Simulation summary

bare Ru(0001) as against amorphous SiO2 with 4.1 × 10¹⁴ OH/cm², initial uptake of bis(cyclopentadienyl)ruthenium after the inhibitor aniline (100 Pa; a full layer wherever it stays), gas-phase precursor at a pressure of 10 Pa
functional: transition-state theory on r²SCAN+rVV10 (no better than guessing on published processes)
remark: this method missed its lab check on sticking probabilities; first steps on ideal surfaces, not a film's selectivity; one patch of a glass that a learned potential made; the slab has a lower form; this approach missed its lab check on selectivity; uptake on Ru(0001) may be too high
orders of magnitude by which uptake on Ru(0001) is faster than on SiO2 at 150 °C: 18.2
orders of magnitude by which uptake on Ru(0001) is faster than on SiO2 at 250 °C: 14.6
orders of magnitude by which uptake on Ru(0001) is faster than on SiO2 at 350 °C: 12.2